DFT results

amorphous In-Zn oxide (In:Zn = 1:5), O atom (bonded to 1 In and 3 Zn; 3.16 Å from the defect) at interstitial H (charge -1; as a hydroxyl; nearest metals Zn at 2.4 Å, Zn at 2.5 Å, Zn at 2.7 Å, Zn at 2.8 Å and Zn at 2.8 Å) / DFT-r2SCAN (remark: not checked against measurements; a learned potential made the glass; it may ionize in a larger cell; metals trap two of the electrons, and in HSE06 such forms are almost never as stable as charge +1; without the cell's charged background, about 0.2 eV higher per unit of positive charge; with the core hole its sign may differ) / O 1s binding energy shift in the initial-state approximation, relative to the O mean in the pristine film 0.04 eV / change in the atom's initial-state O 1s binding energy on introducing the defect 0.02 eV
amorphous 1:1:2 indium-gallium-zinc oxide, O atom (bonded to 1 Ga and 2 Zn; 2.58 Å from the defect) at an O vacancy holding one H (charge -1; as H on metal; the missing O was bonded to 1 In and 3 Zn; nearest metals Zn at 1.7 Å, In at 1.8 Å, Zn at 2.2 Å, Zn at 2.5 Å and Zn at 3.5 Å) / DFT-r2SCAN (remark: not checked against measurements; a learned potential made the glass; it may ionize in a larger cell; metals trap two of the electrons, and in HSE06 such forms are almost never as stable as charge +1; without the cell's charged background, about 0.2 eV higher per unit of positive charge; with the core hole its sign may differ) / O 1s binding energy shift in the initial-state approximation, relative to the O mean in the pristine film -0.49 eV / change in the atom's initial-state O 1s binding energy on introducing the defect -0.14 eV